First-principles data

r2SCAN meta-GGA predicts that Hf₂Ta₂CN₃ in R3̄m has a hyperbolic window width ΔE of 0.28 eV, a metric chroma (C*) of 12, a L* of 92, an a* of -1, a CIE 1976 colour parameter b* of 12 and a minimum plasma energy over polarizations of 3.75 eV.

HSE06 hybrid DFT predicts that TeSeO₄ in P2₁ has a calculated lowest direct bandgap of 4.43 eV.

r2SCAN meta-GGA gives Mo3ReC4 in P-6m2 a ΔHf of -0.1 eV/atom.

r2SCAN+rVV10 gives MgGe₄Se₅ in R3̄m a calculated density of 5.41 g/cc, a formation energy ΔEcp relative to the most competing phases of 89 meV atom⁻¹ and an atomization energy per atom of 3.56 eV/atom.

r2SCAN+rVV10 gives a BeGeN₂(110) slab in Pna2₁ (remark: may be polar) a γ_surf of 2.5 J/m^2.

r2SCAN meta-GGA predicts that LiRu₇N in Imm2 has a calculated density of 10.72 g/cc, a formation energy ΔEcp relative to the most competing phases of 44 meV atom⁻¹, an atomization energy per atom of 5.67 eV/atom and a density of states at the Fermi energy of 0.72 per eV per atom.

r2SCAN+rVV10 gives Zn₂SiS₄ in I4̄ a calculated density of 3.46 g/cc, a formation energy ΔEcp relative to the most competing phases of 15 meV atom⁻¹ and an atomization energy per atom of 3.79 eV/atom.

rev-vdW-DF2 predicts that WN₂H₂ in P3̄m1 has a calculated band-gap energy of 0.0 eV.

r2SCAN meta-GGA predicts that Cs2Bi2V2WO12 in C2/c has a calculated density of 5.57 g/cc and an atomization energy per atom of 5.21 eV/atom.

r2SCAN meta-GGA predicts that MgFe₃Al₂Si₂N₈ in P4̄ (remark: the magnetic order is undecided) has a total magnetic moment per atom of 0.2 Bohr magnetons per atom.

HSE06+D3 predicts that IrB in F-43m has a calculated band-gap energy of 0.6 eV.

HSE06 hybrid DFT gives ordered Mg₀.₇₅Cd₀.₂₅Po in Pmn2₁ a calculated band-gap energy of 1.5 eV.

DFT (PBEsol) predicts that ZrPtSn in F-43m has a bulk modulus B0 of 148 GPa.

PBEsol, with HSE06's band energies gives Zn₅OS₄ in I4̄ (carriers: holes) a hole mobility μh along the most favorable axis, calculated with full matrix elements of 30 cm2/V·s, an ab-plane hole mobility μh for tetragonal, trigonal or hexagonal symmetry of 30 cm2/V·s, a μp ∥ c (uniaxial crystal) of 28 cm2/V·s, a p-type weighted mobility μp(md*/m0)^(3/2) of 55 cm2/V·s, a hole momentum relaxation time of 19 fs and a thermopower magnitude at a hole density of 10¹⁸ cm⁻³ from the same model of 540 μV/K.

r2SCAN+U gives Pb₂TiVO₆ in P4mm a total magnetic moment per atom of 0.0 Bohr magnetons per atom.

r2SCAN meta-GGA predicts that K₂NiP₂ in Cmcm has an ε∞ (r2SCAN) of 7.27.